The reaction O-BiCl2* + Sb(SiMe3)3 → O-BiCl(Sb(SiMe3)2)* + SiMe3Cl (ligand swap with a co-reactant; following O-H* + BiCl3 → O-BiCl2* + HCl; the grafted Bi is bonded to one O of the surface) on OH-terminated α-cristobalite SiO₂(101), 4.9 single SiOH/nm² (cell cross-section 1.63 nm² parallel to the surface) was studied in r²SCAN+rVV10, where its length of the new Bi-Sb bond in the product equals 2.92 Å.